Calculated properties

Within rev-vdW-DF2, H₂ on CH₂CHCHCH₂-precovered Ru(0001) (2.0 CH₂CHCHCH₂/nm²) (periodic surface cell of 1.02 square nanometres) (remark: this method missed its lab check on clean surfaces; an adsorbed state may be short-lived; it may split as it lands) is found to have a change in adsorption energy from the clean surface (positive if weaker) of 0.12 eV.
Within rev-vdW-DF2, atomic H on CO-precovered Rh(111) (5.7 CO/nm²) (periodic surface cell of 1.57 square nanometres) (remark: this method missed its lab check on clean surfaces; the clean surface's cell may differ in width) is found to have a change in adsorption energy from the clean surface (positive if weaker) of -0.05 eV.
Within optB88-vdW//rev-vdW-DF2, HF adsorbed on Mo(321) precovered with 10.8 F per nm² (1.11 nm² cell) (remark: the same calculation in rev-vdW-DF2 missed its lab check on clean surfaces; it binds differently on the clean surface) is found to have a change in adsorption energy from the clean surface (positive if weaker) of 0.27 eV.
Within r²SCAN+rVV10//rev-vdW-DF2, NH₃ on Ir(111) in the presence of preadsorbed EtCp (1.9 ligands/nm²) (periodic surface cell of 1.61 square nanometres) (remark: the same calculation in rev-vdW-DF2 missed its lab check on clean surfaces; the clean surface's cell may differ in width) is found to have a change in adsorption energy from the clean surface (positive if weaker) of 0.41 eV.